1. RbMgAs (P4/nmm, No. 129), lattice parameters set to RbMgSb values: DFT (r2SCAN) elastic constant C11 38.33 GPa, elastic constant C12 -0.28 GPa, elastic constant C13 0.55 GPa, elastic constant C33 -3.03 GPa, elastic constant C44 9.52 GPa
2. CdSn3O4 (I4mm, No. 107): rVV10 (remark: doubtful: the cell is unstable against strain in DFT) elastic constant C11 133.3 GPa, elastic constant C12 -0.22 GPa, elastic constant C13 11.55 GPa, elastic constant C33 39.09 GPa, elastic constant C44 -34.69 GPa
3. CaMn2O8 (P-3m1, No. 164): PET-OMat-S+D3(BJ) (machine-learned potential) elastic constant C11 68.57 GPa, elastic constant C12 24.67 GPa, elastic constant C13 19.47 GPa, elastic constant C33 20.80 GPa, elastic constant C44 13.42 GPa
4. Ti2V2C3 (R-3m, No. 166): DFT-PBEsol (remark: doubtful: the cell is unstable against strain in DFT) elastic constant C11 383.1 GPa, elastic constant C12 97.21 GPa, elastic constant C13 136.4 GPa, elastic constant C33 347.3 GPa, elastic constant C44 -19.97 GPa
5. Be3PbS4 (P-43m, No. 215): PBEsol+D3(BJ) (remark: doubtful: the cell is unstable against strain in DFT) elastic constant C11 97.80 GPa, elastic constant C12 62.04 GPa, elastic constant C44 -36.15 GPa
6. Al3Mo2Cu (P4/mmm), on the lattice of Ti3Mo2Cu: DFT-PBEsol (remark: doubtful) elastic constant C11 38.29 GPa, elastic constant C12 105.0 GPa, elastic constant C13 170.4 GPa
7. Co3AgCu4In4 (P3m1): PET-OMat-S (machine-learned potential) elastic constant C11 153.3 GPa, elastic constant C12 82.12 GPa, elastic constant C13 87.66 GPa, elastic constant C33 117.6 GPa, elastic constant C44 16.26 GPa
8. TiRhCuSn (F-43m, No. 216): DFT-PBEsol (remark: doubtful: the cell is unstable against strain in DFT) elastic constant C11 165.1 GPa, elastic constant C12 175.9 GPa, elastic constant C44 70.71 GPa
9. Au4In3Sb (I4/mmm): PET-OMat-S (machine-learned potential) elastic constant C11 111.1 GPa, elastic constant C12 58.79 GPa, elastic constant C13 54.74 GPa, elastic constant C33 105.9 GPa, elastic constant C44 0.73 GPa
10. KP6 (Pm-3m, No. 221): DFT (r2SCAN) elastic constant C11 -10.44 GPa, elastic constant C12 6.71 GPa, elastic constant C44 -4.03 GPa
11. GdOH (R-3m, No. 166), lattice parameters set to AcOH values: MACE-MPA-0 (machine-learned potential) elastic constant C11 31.04 GPa, elastic constant C12 -0.53 GPa, elastic constant C13 -14.13 GPa, elastic constant C33 -34.12 GPa, elastic constant C44 17.34 GPa
12. La4Zn2In (R-3m): PET-MAD-S 1.6 (machine-learned potential) elastic constant C11 41.25 GPa, elastic constant C12 40.79 GPa, elastic constant C13 18.22 GPa, elastic constant C33 81.68 GPa, elastic constant C44 16.64 GPa